Relaxed structures from a DFT study of interstitial H near the interface of amorphous Al2O3 on amorphous Si3N4

They can include metastable forms and reference structures, such as a clean host or a free molecule. Learned potentials proposed many of the starting structures, and made any amorphous part.

A periodic cell (Al52HN72O78Si54, charge -1), relaxed in HSE06:
257
Lattice="11 0 0 0 11 0 0 0 22.616" pbc="T T T"
Si 0.881 6.203 0.145
Si 5.843 1.144 0.229
N 6.626 2.68 0.228
O 0.113 4.747 0.234
N 4.529 4.83 0.305
N 10.738 1.93 0.417
O 0.023 7.527 0.525
N 0.135 10.239 0.451
Si 10.149 8.892 0.724
Al 2.017 9.904 0.748
N 2.281 3.225 0.791
Si 6.006 4.199 0.772
Al 8.791 2.375 0.957
O 8.617 0.569 1.115
Si 3.174 1.75 1.076
N 2.196 6.03 1.19
N 1.976 0.618 1.344
Si 3.148 4.614 1.293
Si 3.306 7.314 1.404
N 6.912 9.134 1.38
Si 0.307 0.661 1.515
N 8.772 6.044 1.677
N 6.08 0.581 1.811
N 2.488 8.684 2.02
Si 7.508 10.701 1.982
N 9.512 8.992 2.274
N 6.432 4.658 2.358
N 4.689 7.004 2.396
Si 5.852 8.351 2.514
N 4.047 1.882 2.552
Si 8.639 7.503 2.62
N 8.832 3.17 2.686
Si 8.145 4.749 2.671
Si 4.898 0.406 3.044
N 3.671 4.492 2.989
N 10.925 0.325 3.15
N 4.831 9.594 3.12
Si 5.098 5.462 3.169
N 7.08 7.49 3.347
Si 3.19 9.294 3.455
Si 9.7 10.137 3.59
N 8.093 10.786 3.637
Si 3.371 2.942 3.721
N 2.854 10.957 3.9
N 1.685 2.514 3.978
Si 1.338 0.843 4.052
N 0.353 4.94 4.138
N 9.451 7.213 4.058
Si 8.858 3.114 4.439
N 8.424 4.973 4.456
N 5.613 0.725 4.551
Si 10.136 5.828 4.697
Si 7.239 6.447 4.707
N 5.699 5.653 4.791
Si 7.219 0.446 4.971
Si 0.706 3.578 4.977
N 2.757 8.805 5.113
N 10.038 9.51 5.163
N 7.683 2.199 5.295
N 4.024 2.795 5.351
N 10.232 2.805 5.499
Si 9.324 7.987 5.597
Si 2.725 10.5 5.593
N 1.17 0.245 5.681
Si 4.893 1.397 5.9
N 7.627 7.483 6.002
N 10.251 6.697 6.215
N 7.212 10.319 6.341
Si 5.199 5.536 6.415
Si 10.881 10.425 6.354
N 1.495 3.735 6.513
Si 2.951 7.84 6.479
N 3.816 0.288 6.624
Si 3.165 3.447 6.693
N 4.624 7.245 6.719
Si 7.179 2.91 6.811
N 9.745 0.514 7.048
N 3.786 4.961 7.048
Si 7.181 8.68 7.086
N 6.047 1.647 7.185
Si 10.035 2.179 7.169
N 1.846 6.738 7.228
N 6.28 4.387 7.259
Si 8.369 10.702 7.543
Si 0.169 6.513 7.572
N 0.45 9.433 7.623
N 8.79 9.004 7.667
N 8.62 2.884 7.825
N 3.186 8.99 7.833
N 3.489 2.532 8.125
Si 0.875 3.934 8.134
Si 3.529 0.839 8.224
Si 2.937 5.845 8.239
Si 4.554 8.009 8.241
N 0.252 2.389 8.471
N 10.69 5.08 8.467
N 6.181 8.44 8.552
Si 10.165 8.866 8.618
Si 1.827 9.658 8.633
N 2.046 0.327 8.822
Si 6.261 1.119 8.823
N 7.615 0.054 9.046
Si 6.035 4.071 9.031
N 10.688 7.374 8.971
N 2.146 4.609 9.067
N 4.769 0.492 9.381
N 3.819 6.89 9.382
Si 8.286 3.251 9.483
N 6.698 2.557 9.57
Si 3.255 3.437 9.591
N 7.502 4.815 9.582
Si 1.182 1.544 9.679
N 4.662 4.315 9.998
Si 10.578 6.038 9.95
N 9.913 9.796 9.972
Si 6.186 8.445 10.289
N 1.604 9.152 10.266
Si 8.38 10.333 10.435
N 2.324 2.467 10.628
Al 3.071 8.123 10.7
N 9.339 3.076 10.825
O 6.295 6.752 10.814
N 4.694 9.112 10.819
Si 7.664 5.751 10.898
O 9.204 6.218 10.903
N 0.265 0.842 10.968
Al 4.573 5.807 11.046
Si 0.299 10.055 10.954
Si 4.572 10.854 10.953
O 0.703 5.906 11.069
N 7.468 9.059 11.197
Si 9.834 1.604 11.567
N 8.646 0.435 11.674
O 3.236 0.137 11.896
O 3.433 6.898 11.935
N 5.666 0.428 12.143
Al 2.645 1.775 12.309
Al 9.218 3.997 12.437
O 7.671 4.987 12.431
O 10.974 9.604 12.425
O 4.967 5.169 12.799
Al 0.935 5.799 12.768
Al 7.351 0.322 12.903
Al 7.303 8.479 12.976
O 3.979 2.774 13.092
O 9.808 2.324 13.179
O 1.985 4.441 13.347
O 10.563 4.703 13.258
Al 5.333 1.762 13.45
O 6.164 7.242 13.397
Al 4.777 10.24 13.437
Al 4.303 7.26 13.468
O 1.424 1.71 13.709
O 1.092 7.206 13.694
Al 9.928 9.75 13.722
Al 6.497 5.509 13.819
O 8.874 8.295 13.806
O 3.897 8.873 13.837
O 7.07 1.794 13.922
Al 0.633 3.368 13.92
O 6.617 9.856 13.911
Al 3.681 4.417 13.956
O 8.729 10.927 14.266
O 4.47 0.595 14.501
O 3.737 6.165 14.73
Al 8.789 1.726 14.861
O 0.275 9.881 14.883
Al 0.872 8.211 15.01
Al 0.994 0.549 15.064
O 5.948 4.325 15.147
O 7.88 5.984 15.061
Al 8.818 7.439 15.401
O 8.74 3.439 15.475
Al 7.465 10.282 15.592
O 10.494 1.262 15.719
O 0.562 3.564 15.688
O 3.406 3.713 15.69
H 5.643 7.721 15.769
O 10.523 7.423 15.957
O 2.331 0.149 16.125
Al 4.259 0.307 16.233
Al 7.456 4.604 16.21
Al 3.072 6.77 16.216
O 2.194 8.304 16.169
O 8.16 0.898 16.449
O 8.124 8.787 16.352
O 6.03 10.757 16.445
Al 4.983 3.52 16.567
Al 10.062 3.596 16.63
O 1.713 5.703 16.578
Al 1.976 3.957 16.7
O 4.862 1.808 16.931
Al 0.14 6.313 17.191
Al 6.613 1.376 17.327
O 9.761 5.206 17.302
Al 5.825 7.28 17.269
Al 2.342 9.721 17.261
Al 9.901 0.831 17.376
O 6.787 3.268 17.359
O 6.75 5.774 17.506
O 4.111 6.832 17.623
O 3.991 10.124 17.592
O 9.584 2.521 17.951
O 4.523 4.246 18.126
O 9.539 10.216 18.087
O 1.478 3.437 18.309
O 6.359 8.627 18.282
Al 8.182 8.962 18.266
O 0.463 0.83 18.384
O 1.339 9.285 18.592
Al 5.429 10.107 18.646
O 0.772 6.464 18.806
O 9.014 7.481 18.845
O 6.714 0.405 18.851
Al 6.211 4.645 18.879
Al 3.794 6.231 19.281
Al 10.975 10.297 19.288
Al 1.467 1.943 19.433
Al 9.174 5.818 19.421
Al 9.166 3.214 19.483
O 7.893 4.54 19.605
O 3.255 1.828 19.714
Al 4.017 3.41 19.674
O 10.329 4.503 19.756
Al 1.1 4.842 19.9
Al 1.3 7.824 19.85
O 2.923 4.834 19.955
O 5.365 5.983 20.011
O 3.115 7.719 19.973
O 7.986 9.454 20.119
O 5.707 3.41 20.185
O 4.522 10.187 20.165
Al 7.904 0.311 20.303
O 8.133 2.113 20.35
O 10.892 8.8 20.418
O 9.784 0.253 20.477
Al 9.236 8.208 20.619
O 1.407 0.544 20.712
O 1.026 3.164 20.917
Al 3.332 0.363 20.961
O 9.089 6.48 21.12
Al 7.205 3.406 21.212
O 1.133 6.335 21.158
Al 4.114 8.7 21.163
O 5.899 8.107 21.482
Al 10.939 0.521 21.706
O 6.758 0.082 21.801
Al 5.319 6.307 21.829
O 2.885 9.773 21.885
Al 7.063 9.244 22.157
O 8.791 3.742 22.283
O 6.845 5.264 22.256
O 8.885 8.798 22.296
N 4.194 1.212 22.414
Al 8.706 5.491 22.537
O 3.907 7.443 22.487
Si 0.788 3.263 22.57

A periodic cell (Al104HN144O156Si108, charge +1), relaxed in HSE06:
513
Lattice="11 11 0 -11 11 0 0 0 22.616" pbc="T T T"
Si 0.87 6.19 0.147
Si 0.872 17.191 0.144
O 0.108 4.732 0.228
Si -5.163 12.132 0.228
Si 5.837 12.136 0.225
N -4.388 13.674 0.222
N 6.61 13.677 0.221
O 0.109 15.732 0.222
N 4.526 4.844 0.274
N 4.524 15.844 0.272
N -0.269 1.919 0.412
N 0.123 10.228 0.434
N -0.27 12.918 0.401
N 0.122 21.228 0.442
O 0.007 7.518 0.498
O 0.005 18.516 0.499
Si -0.866 8.884 0.714
Si -0.867 19.882 0.714
N 2.286 3.22 0.778
Al -8.997 9.894 0.757
Al 2.003 9.896 0.753
N 2.284 14.221 0.775
Si -5.004 15.193 0.76
Si 5.994 15.195 0.76
Al -2.206 2.364 0.963
Al -2.207 13.363 0.961
O -2.393 11.56 1.107
O 8.607 11.561 1.104
Si -7.829 12.74 1.072
Si 3.17 12.742 1.068
N 2.194 6.028 1.177
N 2.194 17.029 1.177
Si 3.147 4.612 1.281
N -9.033 11.613 1.331
N 1.964 11.615 1.323
Si 3.146 15.613 1.279
Si 3.298 7.311 1.412
N -4.094 9.122 1.394
N 6.904 9.127 1.393
Si 3.3 18.311 1.413
Si 0.299 0.65 1.512
Si 0.296 11.651 1.504
N -2.234 6.039 1.666
N -2.233 17.04 1.666
N -4.93 11.566 1.806
N 6.073 11.571 1.803
N -8.519 8.676 2.025
N 2.478 8.677 2.02
Si -3.498 10.696 1.988
Si 7.504 10.699 1.987
N -4.572 4.658 2.34
N -1.496 8.986 2.264
N -4.57 15.659 2.338
N -1.495 19.982 2.266
N -6.313 6.994 2.392
N 4.687 6.996 2.389
Si -5.15 8.339 2.531
Si 5.847 8.345 2.527
N -6.955 12.875 2.544
N 4.042 12.875 2.541
Si -2.36 7.492 2.619
Si -2.364 18.494 2.619
N -2.169 3.165 2.68
Si -2.859 4.743 2.665
N -2.168 14.163 2.678
Si -2.856 15.742 2.665
N 3.677 4.484 2.97
Si -6.112 11.394 3.046
Si 4.891 11.399 3.04
N 3.675 15.483 2.968
N -0.074 0.314 3.146
N -6.172 9.581 3.128
N 4.822 9.587 3.122
N -0.079 11.318 3.139
Si 5.1 5.456 3.164
Si 5.097 16.454 3.167
N 7.077 7.479 3.348
N -3.918 7.473 3.35
Si -7.813 9.284 3.462
Si 3.181 9.291 3.455
Si -1.302 10.129 3.586
Si 9.7 10.127 3.588
N -2.908 10.779 3.636
N 8.095 10.782 3.635
Si -7.627 13.937 3.713
Si 3.368 13.937 3.711
N -8.141 10.952 3.894
N 2.846 10.955 3.888
N 1.688 2.508 3.974
N -1.528 7.208 4.046
Si -9.661 11.837 4.05
Si 1.33 11.842 4.046
N 1.684 13.511 3.97
N 0.36 4.931 4.128
N 0.358 15.937 4.133
N -1.552 18.204 4.058
Si -2.136 3.111 4.435
N -2.576 4.97 4.448
Si -2.138 14.107 4.434
N -2.576 15.964 4.449
N -5.385 11.721 4.546
N 5.616 11.725 4.54
Si -0.854 5.821 4.69
Si -3.764 6.432 4.713
Si -0.86 16.82 4.696
Si -3.756 17.439 4.709
N -5.305 5.64 4.789
N -5.299 16.642 4.784
Si 0.711 3.573 4.975
Si -3.781 11.439 4.971
Si 7.221 11.447 4.968
Si 0.709 14.576 4.974
N -8.246 8.799 5.118
N 2.75 8.804 5.112
N -0.963 9.503 5.16
N -0.962 20.501 5.162
N -3.313 13.19 5.289
N 7.688 13.196 5.29
N -6.972 13.797 5.344
N 4.024 13.799 5.341
N -0.762 2.801 5.496
N -0.763 13.798 5.493
Si -1.669 7.974 5.584
Si -8.271 10.496 5.59
Si 2.72 10.502 5.581
Si -1.674 18.977 5.596
N -9.826 11.239 5.676
N 1.166 11.243 5.674
Si -6.103 12.396 5.894
Si 4.895 12.4 5.887
N -3.365 7.476 5.999
N -3.374 18.477 6.007
N -0.744 6.686 6.212
N -0.747 17.687 6.216
N -3.787 10.313 6.343
N 7.214 10.319 6.34
Si -0.121 10.419 6.35
Si -0.113 21.416 6.35
Si 5.204 5.525 6.406
Si 5.198 16.529 6.416
N 1.5 3.735 6.514
Si 2.947 7.838 6.473
N 1.498 14.731 6.513
Si 2.951 18.833 6.484
N -7.18 11.287 6.617
N 3.817 11.286 6.606
Si 3.169 3.443 6.688
N -6.373 7.237 6.718
N 4.627 7.238 6.706
Si 3.168 14.445 6.689
Si -3.813 13.905 6.801
Si 7.185 13.912 6.803
N -1.252 11.509 7.05
N 9.756 11.51 7.046
N 3.792 4.958 7.051
Si -3.811 8.673 7.085
Si 7.188 8.684 7.083
N 3.787 15.957 7.057
Si -0.956 2.174 7.166
N 1.846 6.74 7.235
N -4.947 12.646 7.18
N 6.051 12.648 7.172
Si -0.957 13.173 7.164
N 1.845 17.736 7.247
N -4.715 15.382 7.251
N 6.285 15.387 7.257
Si -2.629 10.698 7.543
Si 8.378 10.703 7.537
Si 0.165 6.508 7.575
N 0.451 9.424 7.619
Si 0.164 17.508 7.579
N 0.458 20.418 7.617
N -2.212 9.003 7.679
N 8.789 9.005 7.673
N -2.373 2.883 7.819
N -7.803 8.984 7.837
N 3.195 8.985 7.835
N -2.371 13.886 7.815
Si 0.884 3.928 8.137
N -7.504 13.529 8.122
N 3.498 13.526 8.12
Si 0.883 14.926 8.137
Si 2.936 5.841 8.231
Si -6.437 7.998 8.237
Si 4.565 8.003 8.215
Si -7.467 11.834 8.214
Si 3.527 11.835 8.198
Si 2.938 16.837 8.25
N 0.261 2.384 8.475
N -0.299 5.075 8.477
N 0.26 13.382 8.474
N -0.3 16.072 8.477
N -4.814 8.432 8.559
N 6.173 8.453 8.568
Si -0.834 8.862 8.619
Si -9.166 9.65 8.628
Si 1.828 9.655 8.62
Si -0.83 19.865 8.614
N -8.947 11.32 8.819
N 2.053 11.321 8.811
Si -4.73 12.119 8.817
Si 6.275 12.123 8.804
N -0.317 7.369 8.978
N 7.623 11.056 9.041
Si -4.957 15.066 9.017
Si 6.041 15.072 9.026
N -0.339 18.365 8.979
N 2.157 4.607 9.075
N -3.377 11.056 9.051
N 2.153 15.594 9.08
N 4.778 11.468 9.344
N 3.834 6.9 9.382
N -6.224 11.487 9.37
N 3.83 17.885 9.392
Si -2.706 3.252 9.476
Si -2.705 14.252 9.47
Si 3.267 3.43 9.587
N -3.493 4.818 9.583
N -4.293 13.559 9.565
N 6.703 13.557 9.562
Si 3.273 14.426 9.591
N -3.496 15.822 9.573
Si 1.195 1.538 9.676
Si 1.195 12.537 9.672
Si -0.407 6.032 9.957
N -1.074 9.791 9.979
N -6.324 15.31 9.999
N 4.674 15.311 10.003
Si -0.409 17.028 9.957
N -1.063 20.813 9.96
Si -4.801 8.445 10.292
Si 6.207 8.456 10.299
N 1.618 9.163 10.262
N 1.617 20.15 10.264
Si -2.607 10.334 10.433
Si 8.406 10.344 10.42
N 2.35 2.452 10.629
N 2.365 13.429 10.63
Al -7.92 8.123 10.697
Al 3.077 8.144 10.679
N -1.647 3.08 10.818
O -4.694 6.756 10.848
O 6.299 6.761 10.845
N -1.65 14.075 10.812
Si -3.332 5.745 10.904
O -1.774 6.17 10.933
N -6.289 9.112 10.851
N 4.731 9.127 10.941
Si -6.405 10.857 10.938
Si 4.605 10.886 10.915
Si -3.337 16.738 10.899
O -1.778 17.151 10.945
N 0.293 0.844 10.981
Al 4.554 5.839 10.958
Si 0.308 10.058 10.954
N 0.285 11.843 10.973
Al 4.574 16.811 11.039
Si 0.316 21.055 10.951
O 0.725 5.926 11.079
O 0.723 16.922 11.074
N -3.516 9.055 11.2
N 7.506 9.052 11.186
Si -1.142 1.612 11.56
Si -1.15 12.608 11.562
N -2.327 11.43 11.678
N 8.674 11.442 11.663
O 3.437 6.919 11.916
O -7.727 11.114 11.934
O 3.445 17.908 11.947
O 3.298 11.089 11.958
N -5.312 11.445 12.117
N 5.707 11.486 12.081
Al -8.341 12.764 12.309
Al 2.655 12.758 12.32
Al -1.766 4.023 12.411
O -3.334 4.984 12.443
O 0.023 9.607 12.437
Al -1.755 15.028 12.397
O -3.346 15.971 12.438
O -0.009 20.585 12.418
O 4.94 5.252 12.839
Al 0.934 5.81 12.778
O 4.965 16.166 12.808
Al 0.946 16.809 12.772
Al -3.639 11.312 12.886
Al 7.37 11.325 12.87
Al -3.698 8.469 12.975
Al 7.342 8.464 12.957
O -6.995 13.789 13.087
O 3.985 13.754 13.117
O -1.171 2.336 13.179
O -1.167 13.344 13.174
O -0.434 4.719 13.267
Al 4.791 10.242 13.263
O 1.986 15.441 13.348
O -0.435 15.725 13.262
O 1.986 4.456 13.367
Al 4.383 7.058 13.408
Al -6.264 10.248 13.378
Al 5.348 12.748 13.443
Al -5.646 12.756 13.432
O -4.833 7.245 13.481
O 6.201 7.247 13.485
Al -6.696 7.265 13.479
O 1.442 1.715 13.713
O 1.14 7.208 13.723
Al -1.069 9.739 13.7
O 1.426 12.701 13.705
O 1.137 18.197 13.721
Al -1.053 20.728 13.712
Al -4.507 5.495 13.822
O -2.116 8.277 13.806
O 6.598 9.841 13.841
Al -4.455 16.485 13.84
O -2.108 19.27 13.809
Al 0.62 3.363 13.914
O 3.978 8.784 13.873
O -7.066 8.871 13.916
O -4.378 9.858 13.888
O -3.913 12.785 13.92
O 7.076 12.766 13.935
Al 0.618 14.365 13.908
Al 3.677 15.414 13.941
Al 3.67 4.387 13.963
O 8.731 10.899 14.24
O -2.255 10.918 14.254
O 4.476 11.5 14.436
O -6.522 11.594 14.475
H 3.31 8.852 14.572
O 3.804 6.183 14.806
Al -2.205 12.719 14.842
Al 8.802 12.709 14.838
O 3.815 17.176 14.781
O 0.262 9.855 14.901
O 0.281 20.868 14.887
Al 0.82 8.177 15.047
Al 0.98 11.541 15.043
Al 0.888 19.203 15.031
O -3.132 5.975 15.086
Al -9.996 11.539 15.05
O -3.119 16.97 15.094
O -5.033 15.293 15.156
O 5.971 15.294 15.161
Al -2.201 7.432 15.406
Al -2.171 18.427 15.411
O -2.255 3.413 15.481
Al 7.474 10.266 15.545
O -2.251 14.421 15.501
Al -3.531 10.27 15.554
O -0.5 1.258 15.704
O 0.555 3.564 15.69
O 3.39 3.704 15.681
O -0.504 12.262 15.708
O 0.557 14.563 15.683
O 3.393 14.699 15.662
O -0.491 7.392 15.993
O -0.469 18.404 15.97
O 2.292 8.339 16.063
O -8.662 11.131 16.109
O 2.348 11.12 16.061
Al -3.514 4.58 16.198
Al -6.74 11.261 16.195
Al 4.277 11.273 16.178
Al -3.519 15.573 16.207
Al 3.098 17.764 16.245
O 2.203 19.286 16.203
Al 3.084 6.745 16.269
O -2.904 8.777 16.334
O 8.097 8.774 16.325
O -4.97 10.699 16.432
O 6.031 10.689 16.413
O -2.836 11.871 16.431
O 8.168 11.86 16.421
Al -6.04 14.471 16.52
Al 4.96 14.489 16.498
Al -0.938 3.548 16.641
O 1.714 5.703 16.588
O 1.745 16.686 16.59
Al 1.962 3.942 16.699
Al -0.924 14.565 16.654
Al 1.974 14.936 16.686
O 4.905 12.777 16.821
O -6.118 12.768 16.878
Al 0.117 6.262 17.214
Al 0.161 17.287 17.191
O -1.253 5.158 17.317
Al -8.668 9.724 17.273
Al 2.328 9.746 17.251
Al -4.387 12.302 17.291
Al 6.626 12.313 17.278
O -1.223 16.182 17.329
Al -1.091 11.803 17.356
Al 9.915 11.799 17.357
O -4.187 14.197 17.361
O 6.829 14.195 17.364
O -4.209 5.673 17.571
O -7.016 10.119 17.59
O 3.98 10.135 17.574
O -4.217 16.676 17.567
O 4.129 6.823 17.669
O 4.143 17.813 17.657
O -1.412 2.476 17.967
O -1.438 10.183 18.045
O -1.395 13.481 17.976
O 9.561 10.185 18.052
O 4.549 15.143 18.098
O -6.455 15.159 18.107
Al -5.162 6.969 18.235
Al 5.837 6.971 18.241
Al -2.799 8.954 18.225
Al 8.2 8.957 18.222
O 1.485 3.429 18.315
O -4.645 8.604 18.301
O 6.347 8.609 18.289
O 0.503 11.78 18.33
O 1.491 14.411 18.299
O 0.482 0.803 18.356
O 1.317 9.222 18.538
Al -5.588 10.099 18.64
Al 5.411 10.103 18.635
O 1.336 20.27 18.604
O 0.805 6.419 18.807
O -2.029 7.431 18.818
O -4.298 11.382 18.837
O 6.696 11.387 18.824
Al -4.699 15.331 18.757
Al 6.299 15.325 18.752
O 0.81 17.437 18.805
O -2.046 18.437 18.817
Al 3.653 6.217 19.318
Al -0.024 10.274 19.262
Al 3.651 17.223 19.302
Al -0.028 21.285 19.284
Al 1.467 1.91 19.423
Al -1.85 5.768 19.414
Al 1.473 12.907 19.407
Al -1.829 16.77 19.389
Al -1.803 3.149 19.521
Al -1.794 14.15 19.531
O -3.101 4.464 19.615
O -3.091 15.464 19.602
O -7.746 12.794 19.699
O 3.26 12.789 19.689
Al -6.989 14.368 19.669
Al 4.01 14.369 19.662
O -0.675 4.475 19.76
O -5.637 6.154 19.838
O 5.365 6.159 19.841
O -0.665 15.475 19.764
Al 1.085 4.797 19.925
Al 1.261 7.799 19.856
Al 1.09 15.809 19.925
Al 1.264 18.82 19.858
O 2.934 4.786 19.986
O 3.07 7.722 19.997
O 2.933 15.789 19.97
O 3.077 18.722 19.998
O -2.99 9.445 20.065
O 7.996 9.447 20.066
O -6.488 10.164 20.163
O 4.505 10.161 20.152
O -5.304 14.425 20.2
O 5.692 14.422 20.199
Al -3.103 11.285 20.298
Al 7.893 11.286 20.297
O -0.134 8.781 20.387
O -1.205 11.259 20.432
O -2.89 13.081 20.365
O 8.104 13.081 20.359
O -0.148 19.778 20.397
O 9.785 11.257 20.45
Al -1.789 8.188 20.604
Al -1.799 19.184 20.601
O -9.605 11.522 20.699
O 1.401 11.512 20.68
O 1.022 3.138 20.914
O 1.03 14.133 20.907
Al -7.68 11.345 20.966
Al 3.322 11.348 20.962
O -1.931 6.459 21.098
O -1.928 17.453 21.088
O 1.125 6.307 21.153
Al -6.903 8.705 21.178
Al 4.096 8.704 21.178
Al -3.782 14.401 21.228
Al 7.214 14.402 21.226
O 1.13 17.31 21.153
O -5.088 8.098 21.469
O 5.908 8.101 21.471
Al -0.071 0.509 21.701
Al -0.064 11.507 21.689
O -4.248 11.056 21.794
O 6.747 11.059 21.79
Al -5.674 6.339 21.859
Al 5.329 6.341 21.868
O -8.13 9.767 21.89
O 2.875 9.771 21.89
O -4.167 5.264 22.217
Al -3.947 9.238 22.193
Al 7.053 9.242 22.191
O -4.165 16.264 22.217
O -2.216 3.733 22.277
O -2.131 8.791 22.277
O -2.215 14.735 22.276
O -2.136 19.786 22.278
N -6.81 12.204 22.402
N 4.189 12.206 22.399
Al -2.296 5.484 22.534
O 3.915 7.449 22.49
O -7.081 7.451 22.493
Al -2.29 16.487 22.529
Si 0.785 3.247 22.575
Si 0.787 14.247 22.567
